Formula & Case & Method & Backward pull on the S atom 9.2 fs into the trajectory [eV/Å] & Backward pull on the S atom 19.82 fs into the trajectory [eV/Å] & Backward pull on the S atom 33.22 fs into the trajectory [eV/Å] & Backward pull on the S atom 48.09 fs into the trajectory [eV/Å] & Backward pull on the S atom 71.66 fs into the trajectory [eV/Å] & Backward pull on the S atom 101.38 fs into the trajectory [eV/Å] \\
\hline
copper (110) (clean starting surface, added sulfur coverage 1.4 nm⁻²) & recoil ejection of S from the surface, T = 0 K, cell area A = 0.72 nm², E_recoil = 5.627 eV, outward and ⊥ surface, outermost S bound to 5 substrate Cu atoms, single trajectory & r2SCAN molecular dynamics & 2.37 & 3.07 & 2.67 & 1.32 & 0.77 & 0.32 \\